compound & functional & VB spin splitting [meV] & valence-band spin-splitting strength α$_{v}$ [eV Å] & spin splitting of the conduction band [meV] & coefficient α of the linear-in-k spin splitting in the conduction band [eV Å] \\
\hline
orthorhombic thallium monoiodide & r2SCAN + SOC & 0.00 & 0.00 & 0.00 & 0.00 \\